First-principles data

Calculations on tetragonal BaMoO4 with DFT (r2SCAN) yield a magnetic moment of 0.00 μB/atom.
Calculations on olivine-type MgAl2S4 with DFT (r2SCAN) yield a magnetic moment of 0.00 μB/atom.